First-principles data

Cd3ZnSe2Te2 (space group Amm2), Zn_Te⁰ defect, 32-atom cell / HSE06 / mean radial displacement of the defect's first coordination shell (positive outward) -0.006 angstrom / displacement d_max of the most displaced host atom 0.732 angstrom
Ti5In2Sn (space group I4/mmm), In_Ti⁰ defect (next to 4 Sn and 8 Ti), 40-atom cell / r²SCAN / mean radial displacement of the defect's first coordination shell (positive outward) 0.038 angstrom / displacement d_max of the most displaced host atom 0.064 angstrom
Ag2NiCr2Se6 (space group C2/m), Ag_Cr⁰ defect, 33-atom cell / r²SCAN / mean radial displacement of the defect's first coordination shell (positive outward) 0.123 angstrom / displacement d_max of the most displaced host atom 0.226 angstrom
YV2Pd9 (space group P4/mmm), neutral V-on-Pd antisite (site 3 of 4), 24-atom cell / PBEsol (remark: doubtful: the cell, or its vacuum, may be too small for this result) / mean radial displacement of the defect's first coordination shell (positive outward) -0.025 angstrom
NbRu3Co2Al4 (space group P4mm), Va_Ru⁰ defect (next to 8 Al, 2 Co and 4 Ru), 40-atom cell / r²SCAN / mean radial displacement of the defect's first coordination shell (positive outward) 0.000 angstrom / displacement d_max of the most displaced host atom 0.041 angstrom
TiCoNi2Al4 (space group P4/mmm), Co_Al⁰ defect, 32-atom cell / r²SCAN / mean radial displacement of the defect's first coordination shell (positive outward) -0.050 angstrom / displacement d_max of the most displaced host atom 0.356 angstrom
La4PtSeS2 (space group P2/m), Va_S⁰ defect (site 2 of 2), 32-atom cell / r²SCAN / mean radial displacement of the defect's first coordination shell (positive outward) 0.077 angstrom / displacement d_max of the most displaced host atom 0.093 angstrom
Hf2TiS2Se4 (space group P-3m1), Va_S⁰ defect, 36-atom cell / r2SCAN+D3(BJ) / mean radial displacement of the defect's first coordination shell (positive outward) 0.306 angstrom / displacement d_max of the most displaced host atom 0.320 angstrom
ordered Ga0.625Al0.375P (space group Cm), Va_P⁰ defect (site 5 of 8), 32-atom cell / r²SCAN / mean radial displacement of the defect's first coordination shell (positive outward) -0.115 angstrom / displacement d_max of the most displaced host atom 0.417 angstrom
La2RuNi3Si4 (space group P-4m2), Va_Si⁰ defect (site 1 of 3), 30-atom cell / r²SCAN / mean radial displacement of the defect's first coordination shell (positive outward) 0.055 angstrom / displacement d_max of the most displaced host atom 0.113 angstrom
Cd2Hg2Se3Te (space group P1), Va_Se⁰ defect (site 1 of 3), 32-atom cell / r²SCAN / mean radial displacement of the defect's first coordination shell (positive outward) -0.123 angstrom / displacement d_max of the most displaced host atom 2.018 angstrom
CuAu-ordered Ga2AsSb (space group P-4m2), neutral As vacancy, 32-atom cell / r²SCAN / mean radial displacement of the defect's first coordination shell (positive outward) -0.198 angstrom / displacement d_max of the most displaced host atom 0.240 angstrom
Ba2TiSnO6 (space group Fm-3m), Va_Ba⁰ defect, 30-atom cell / PBEsol / mean radial displacement of the defect's first coordination shell (positive outward) 0.046 angstrom / displacement d_max of the most displaced host atom 0.089 angstrom
Ba3CaIr2O9 (space group P-3m1), Va_Ba⁰ defect (site 2 of 2), 30-atom cell / r²SCAN (remark: doubtful) / mean radial displacement of the defect's first coordination shell (positive outward) 0.044 angstrom / displacement d_max of the most displaced host atom 0.090 angstrom
Ba2ScTaO6 (space group Amm2), neutral Sc-on-Ba antisite, 30-atom cell / r²SCAN / mean radial displacement of the defect's first coordination shell (positive outward) -0.063 angstrom / displacement d_max of the most displaced host atom 0.363 angstrom
TiRh4Al5 (space group P4/mmm), Va_Ti⁰ defect, 40-atom cell / r²SCAN / mean radial displacement of the defect's first coordination shell (positive outward) -0.031 angstrom / displacement d_max of the most displaced host atom 0.048 angstrom
In3GaS3Se3 (space group R3), Va_S⁰ defect, 40-atom cell / r²SCAN / mean radial displacement of the defect's first coordination shell (positive outward) 0.019 angstrom / displacement d_max of the most displaced host atom 0.890 angstrom
LaZnSbO (space group R-3m), Va_Zn⁰ defect, 32-atom cell / r²SCAN / mean radial displacement of the defect's first coordination shell (positive outward) -0.125 angstrom / displacement d_max of the most displaced host atom 0.212 angstrom
Ti4Pt3NiGe4 (space group Amm2), Va_Ge⁰ defect (next to 1 Ni, 3 Pt and 6 Ti), 24-atom cell / r²SCAN / mean radial displacement of the defect's first coordination shell (positive outward) 0.015 angstrom / displacement d_max of the most displaced host atom 0.120 angstrom
SnSi2 (space group Pm), Va_Sn⁰ defect (site 1 of 4), 24-atom cell / r²SCAN (remark: doubtful: a label or description may not fit the structure that was computed) / mean radial displacement of the defect's first coordination shell (positive outward) -0.831 angstrom
Ni8Cu3 (space group C2/m), Cu_Ni⁰ defect (next to 2 Cu and 10 Ni), 33-atom cell / r²SCAN / mean radial displacement of the defect's first coordination shell (positive outward) 0.013 angstrom / displacement d_max of the most displaced host atom 0.022 angstrom
Cu9ZnGa2 (space group P4/mmm), neutral Zn-on-Ga antisite, 48-atom cell / r²SCAN / mean radial displacement of the defect's first coordination shell (positive outward) -0.003 angstrom / displacement d_max of the most displaced host atom 0.017 angstrom
hcp Cd (space group P63/mmc), neutral Cd vacancy, 36-atom cell / r²SCAN / mean radial displacement of the defect's first coordination shell (positive outward) -0.111 angstrom / displacement d_max of the most displaced host atom 0.192 angstrom
La2GeMoO8 (space group I-4), neutral Mo vacancy, 48-atom cell / r²SCAN / mean radial displacement of the defect's first coordination shell (positive outward) 0.149 angstrom / displacement d_max of the most displaced host atom 0.405 angstrom